DFT results

We ran hybrid DFT (HSE06) on rhombohedral Li3AlH6 (space group No. 148) and found that its calculated band gap is 4.7 eV.
We ran hybrid DFT (HSE06) on orthorhombic Ba4AlNbO8 (space group No. 65) and found that its calculated band gap is 4.2 eV.
We ran hybrid DFT (HSE06) on monoclinic SbAsTe3 (space group No. 12) and found that its calculated band gap is 0.5 eV.
When tetragonal Ag2HgO2 (space group No. 96) is calculated with HSEsol, the calculated band gap is 1.4 eV.
When orthorhombic InSbS3 (space group No. 36) is calculated with HSE06+D3, the calculated band gap is 1.0 eV.
We ran DFT (r2SCAN) on tetragonal MgHgSi2P4 (space group No. 82) and found that its calculated band gap is 1.8 eV.
When orthorhombic Ag2S (space group No. 63) is calculated with DFT (r2SCAN), the calculated band gap is 1.5 eV. As measured, Ag2S (P21/c) has a band gap of 1.1 eV.
When monoclinic Y2ScN3 (space group No. 12) is calculated with DFT (r2SCAN), the calculated band gap is 0.5 eV.
We ran DFT (r2SCAN) on orthorhombic Tb2Cu2Cd (space group No. 65) (remark: 4f levels left out) and found that its calculated band gap is 0.0 eV.
When trigonal RbY(SeO4)2 (space group No. 164) is calculated with hybrid DFT (HSE06), the calculated band gap is 6.1 eV.
When LiYTe2 (space group R-3m) is calculated with hybrid DFT (HSE06), the calculated band gap is 1.7 eV.
When ScAlCO (space group P63mc) is calculated with DD-r2SCANH, the calculated band gap is 2.4 eV.